DFT results

r2SCAN predicts that amorphous SiO2/largely crystalline HfO2 with an oxide layer of 50% Sr and 50% Ti (remark: a learned potential made the glass) has a threshold voltage shift ΔV_th of -0.597 V, a thickness added by the inserted layer of 2.476 Å and an energy per cation with respect to the bulk crystalline oxide of -0.657 eV. r2SCAN gives amorphous SiO2/largely crystalline HfO2 with a layer of Pr-Ba oxide containing 75% Pr and 25% Ba (remark: a learned potential made the glass) a threshold voltage shift ΔV_th of -0.905 V, a thickness added by the inserted layer of 2.874 Å and an energy per cation with respect to the bulk crystalline oxide of -0.746 eV. r2SCAN gives amorphous SiO2/largely crystalline HfO2 with an oxide layer of 75% Ag and 25% B (remark: a learned potential made the glass) a threshold voltage shift ΔV_th of -0.777 V, a thickness added by the inserted layer of 1.978 Å and an energy per cation with respect to the bulk crystalline oxide of -0.004 eV. r2SCAN gives amorphous SiO2/largely crystalline HfO2 with an oxide layer of U, at 10.9×10¹⁴ cations/cm² (remark: a learned potential made the glass; this method failed its lab check) a threshold voltage shift ΔV_th of -0.301 V, a thickness added by the inserted layer of 6.267 Å and an energy per cation with respect to the bulk crystalline oxide of 0.376 eV.